DFT results

PtAuPb2 in No. 166 was studied in RPA@r2SCAN, where its heat of formation equals -0.03 eV/atom.
Within GGA-PBEsol, Cu2GaAlSe4 in No. 39 is found to have a heat of formation of -0.50 eV/atom.
Within LDA, C8H7AsO2 in P21 (remark: doubtful: it includes the strain energy of another functional's geometry) is found to have a heat of formation of -0.11 eV/atom.
In5N2As2Sb in No. 8 was studied in r²SCAN, where its heat of formation equals -0.07 eV/atom.
Within OFR2, Y4LuP5 in I4/m is found to have a heat of formation of -1.76 eV/atom.
Within GGA-PBEsol, Ni3Cu in No. 25 is found to have a heat of formation of 0.05 eV/atom.
Y4Sn5Ge in C2/m was studied in r²SCAN, where its heat of formation equals -0.70 eV/atom.
Within PBEsol+D3(BJ), Ga2TeS in No. 187 (P3m1 order with 0% unlike pairs) (remark: doubtful: it includes the strain energy of another functional's geometry) is found to have a heat of formation of -0.44 eV/atom.